DFT results

When an Al atom (bonded to O and 2 C) of intact adsorbed AlMe2(OiPr) on adsorbate-free Al (111) facet (θ = 0.91 nm⁻²) is calculated with r2SCAN+rVV10, the d_Al-O is 1.85 Å, the d_Al-C is 1.97 Å and the height relative to the topmost heavy atom of the surface before adsorption is 2.6 Å.